First-principles data

Formula  Space group  Functional  Remark  Result
orthorhombic lithium zinc orthogermanate (Li₂ZnGeO₄)  Pmn2₁  DFT-r2SCAN  signs depend on the cell's orientation  piezoelectric polarisation per unit strain, e15 0.34 C/m2; piezoelectric polarisation per unit strain, e24 0.30 C/m2; piezoelectric polarisation per unit strain, e31 0.45 C/m2; piezoelectric polarisation per unit strain, e32 0.49 C/m2; piezoelectric polarisation per unit strain, e33 -0.91 C/m2
beta-B2O3  Cmc21  DFT-r2SCAN  signs depend on the cell's orientation  piezoelectric polarisation per unit strain, e15 -0.12 C/m2; piezoelectric polarisation per unit strain, e24 0.80 C/m2; piezoelectric polarisation per unit strain, e31 0.05 C/m2; piezoelectric polarisation per unit strain, e32 0.56 C/m2; piezoelectric polarisation per unit strain, e33 -0.75 C/m2
orthorhombic BaCuPO₄F  P2₁2₁2₁  r²SCAN and HSE06  signs depend on the cell's orientation  piezoelectric polarisation per unit strain, e14 0.06 C/m2; piezoelectric polarisation per unit strain, e25 0.15 C/m2; piezoelectric polarisation per unit strain, e36 -0.09 C/m2
ekanite (ThCa₂Si₈O₂₀)  -  DFT-r2SCAN  signs depend on the cell's orientation  piezoelectric polarisation per unit strain, e14 0.11 C/m2
monoclinic SnFeLaCaO₆  Pc  r²SCAN+U and HSE06  signs depend on the cell's orientation  piezoelectric polarisation per unit strain, e11 0.12 C/m2; piezoelectric polarisation per unit strain, e12 -0.28 C/m2; piezoelectric polarisation per unit strain, e13 -0.07 C/m2; piezoelectric polarisation per unit strain, e15 -0.10 C/m2; piezoelectric polarisation per unit strain, e24 0.07 C/m2; piezoelectric polarisation per unit strain, e26 -0.06 C/m2
cubic ordered ZnSe₀.₈₇₅S₀.₁₂₅  F4̄3m  DFT-r2SCAN  signs depend on the cell's orientation  piezoelectric polarisation per unit strain, e14 -0.01 C/m2
monoclinic KCoPO₄·H₂O  Pc  r²SCAN+U and HSE06  signs depend on the cell's orientation  piezoelectric polarisation per unit strain, e31 0.17 C/m2; piezoelectric polarisation per unit strain, e32 -0.04 C/m2; piezoelectric polarisation per unit strain, e33 -0.16 C/m2; piezoelectric polarisation per unit strain, e35 -0.01 C/m2
rhombohedral MoMg₃O₆  R3  DFT-r2SCAN  signs depend on the cell's orientation  piezoelectric polarisation per unit strain, e11 -0.35 C/m2; piezoelectric polarisation per unit strain, e14 0.39 C/m2; piezoelectric polarisation per unit strain, e15 1.09 C/m2; piezoelectric polarisation per unit strain, e22 0.38 C/m2; piezoelectric polarisation per unit strain, e31 0.69 C/m2; piezoelectric polarisation per unit strain, e33 0.97 C/m2
trigonal ZnMg₂Sb₂  P3m1  DFT-r2SCAN  signs depend on the cell's orientation  piezoelectric polarisation per unit strain, e15 -0.87 C/m2; piezoelectric polarisation per unit strain, e22 0.06 C/m2; piezoelectric polarisation per unit strain, e31 0.26 C/m2; piezoelectric polarisation per unit strain, e33 -1.52 C/m2
MFM-300(V(III)) (C₁₆H₈O₁₀V₂)  -  r²SCAN+rVV10 and HSE06  signs depend on the cell's orientation  piezoelectric polarisation per unit strain, e14 -0.04 C/m2
monoclinic HfSrSi₂O₇  C2  DFT-r2SCAN  signs depend on the cell's orientation  piezoelectric polarisation per unit strain, e34 -0.71 C/m2; piezoelectric polarisation per unit strain, e36 -0.24 C/m2
Al4SiC4  P63mc  DFT-r2SCAN  signs depend on the cell's orientation  piezoelectric polarisation per unit strain, e15 0.02 C/m2; piezoelectric polarisation per unit strain, e31 -0.07 C/m2; piezoelectric polarisation per unit strain, e33 -0.34 C/m2